Within DFT (r2SCAN), Pt1 Sc1 Zn1 [P-62m] is found to have an elastic constant C33 of 135.0 GPa, an elastic constant C44 of 39.28 GPa, a Poisson's ratio (Hill average) of 0.395, a longitudinal speed of sound in a polycrystal of 4.139 km/s, a transverse speed of sound in a polycrystal of 1.723 km/s and an elastic Debye temperature of 224.5 K.
A nitrogen-for-oxygen substitution (site 3 of 4) in Cr1 Li2 O4 [R-3] (1 in 24) was studied in MS0, where its net spin moment of the cell equals 1 μB and its largest spin moment on one atom equals 0.514 μB.
westerveldite (FeAs) was studied in DFT (r2SCAN) (remark: not the ground state), where its net moment equals 0.45 μB per atom.
Within PET-OMat-S (machine-learned potential), CsRbH2Br2Cl2 [C2] is found to have a transverse speed of sound in a polycrystal of 1.250 km/s and an elastic Debye temperature of 129.8 K.
Au1 Pd2 Zr1 [I4/mmm] was studied in PET-MAD-S 1.6 (machine-learned potential), where its elastic constant C44 equals 63.22 GPa, its Poisson's ratio (Hill average) equals 0.334, its longitudinal speed of sound in a polycrystal equals 4.118 km/s, its transverse speed of sound in a polycrystal equals 2.057 km/s and its elastic Debye temperature equals 268.0 K.
A neutral vacant nitrogen site (site 6 of 8) in ordered Sc0.625In0.25Ga0.125N [Cm] (32-atom cell, from the pure elements) was studied in SevenNet-l3i5+D3(BJ) (machine-learned potential), where its defect formation energy equals 2.55 eV.
Within DFT (PBEsol), Zn substituting for Hg in Cu2HgO4 [I41/a] (1 in 4) is found to have a calculated widest gap near the Fermi level of 0.270 eV and a calculated gap between filled and empty levels of 0.270 eV.
Within r2SCAN-L, the (110) surface of Sc5GeS4 [I4/m] (11.7 Å film) is found to have a density of states within about 0.2 eV of the Fermi level of 0.536 states/eV per atom.
Within DFT (r2SCAN), a neutral Zn vacancy (next to 4 Te) in MgZn3SeTe3 [Cm] (32-atom cell) is found to have a mean outward shift of the defect site's first shell of neighbours of -0.113 Å and a largest shift of a host atom of 0.321 Å.
A sheet of SrMg2I6 was studied in SCAN, where its electron affinity equals 2.66 eV.
Within DFT (PBEsol), Pt1 Ru2 Ti3(1 1 0) [P4/mmm] (8.8 Å film) is found to have a surface energy of 2.11 J/m².
Within DFT (r2SCAN), Bi1 Sc2 Te1(11-20) [R-3m] (4.2 Å film) is found to have a surface energy of 0.71 J/m².
The (010) surface of RuNi5 [Pmmn] (11.2 Å film) was studied in hybrid DFT (HSE06), where its density of states within about 0.2 eV of the Fermi level equals 0.179 states/eV per atom, its spin polarisation near the Fermi level equals -15.28 % and its largest spin moment on one atom equals 1.957 μB.
Within hybrid DFT (HSE06), a neutral vacant selenium site (site 1 of 2) in ordered SrS0.2Se0.8 [I4/mmm] (30-atom cell) is found to have a calculated widest gap near the Fermi level of 1.904 eV, a calculated gap between filled and empty levels of 0.600 eV, a net spin moment of the cell of 0.000 μB and a largest spin moment on one atom of 0.000 μB.
A (10-10) film of FePt2 (about 13 Å thick) was studied in HISS, where its density of states within about 0.2 eV of the Fermi level equals 0.360 states/eV per atom, its spin polarisation near the Fermi level equals -41.50 % and its largest spin moment on one atom equals 3.737 μB.
Within GAM, a neutral Ga vacancy (site 5 of 5) in InGa5As3Sb3 [Pmm2] (24-atom cell, from the pure elements) is found to have a defect formation energy of 2.87 eV.
A neutral vacant rhodium site in Rh1 Ru1 Zr4 [P4/mmm] (24-atom cell) was studied in DFT (PBEsol), where its density of states within about 0.4 eV of the Fermi level equals 0.864 states/eV per atom.
Neutral antisite silicon on the ruthenium sublattice (12-fold site) in Ru7 Si6 Zr4 [Im-3m] (34-atom cell, from the pure elements) was studied in hybrid DFT (HSE06) (remark: doubtful: it includes the strain energy of another functional's geometry), where its defect formation energy equals -0.35 eV.
CsCl-type GdCu(1 1 0) (7.3 Å film) was studied in HSEsol, where its work function equals 3.22 eV.
A neutral vacant potassium site in Ge1 H3 K1 [Pmn21] (40-atom cell, from the pure elements) was studied in DFT (PBEsol), where its defect formation energy equals 2.87 eV.
Within optB88-vdW, C7 Mo1 Nb4 Ta2 [R-3m] is found to have a density of states within about 0.4 eV of the Fermi level of 0.405 states/eV per atom.
Within DFT (PBEsol), a nickel-for-zinc substitution in Al5 Ta1 Zn2 [C2/m] (25% Ni) is found to have a density of states within about 0.4 eV of the Fermi level of 0.368 states/eV per atom.
A silicon-for-gallium substitution (site 2 of 4) in As1 Ga2 In1 Sb2 [P3m1] (1 in 12) was studied in DFT (r2SCAN), where its lattice constant a equals 4.336 Å, its lattice constant c equals 21.33 Å, its mean distance from the doped site to its 4 nearest neighbours equals 2.639 Å and its change in volume per atom equals 0.502 %.
A thin (11-20)-oriented layer of La4 N2 O1 (about 9 Å thick (on the ordered crystal's own axes), with Gd for the outermost La) was studied in hybrid DFT (HSE06), where its work function equals 2.62 eV.
Within DFT (r2SCAN), Al5 As1 N1 P3 [Imm2] (remark: doubtful) is found to have a mean electron mass of 0.35 electron masses.
An atomically thin sheet of Ga6 S1 Se5 [Cm] (2 layers) was studied in rVV10, where its mean electron mass equals 0.14 electron masses.
Within optPBE-vdW, Ca8 N4 P1(0 0 1) [F-43m] (15.7 Å film) (remark: doubtful: it includes the strain energy of another functional's geometry) is found to have a surface energy of 0.52 J/m².
Within DFT (LDA), the (100) surface of IrB [Cmcm] (6.0 Å film) is found to have a work function of 5.10 eV.
Within DFT (r2SCAN), a lead-for-indium substitution (site 1 of 5) in ordered In2.5Al0.5N2As [P3m1] (1 in 15) is found to have a density of states within about 0.4 eV of the Fermi level of 0.136 states/eV per atom.
Within DFT (PBEsol), Ag1 Br3 Mn1(1 1 0) [C2/m] (11.5 Å film) is found to have a calculated band gap of 1.59 eV.
Within hybrid DFT (HSE06), Cd2 Cu1 In1 S4 [I-42m] is found to have a calculated band gap of 1.48 eV.
Within hybrid DFT (HSE06), Al2 As1 Ga2 In2 Sb5 [P1] is found to have a mean distance from In to its 4 nearest neighbours of 2.780 Å.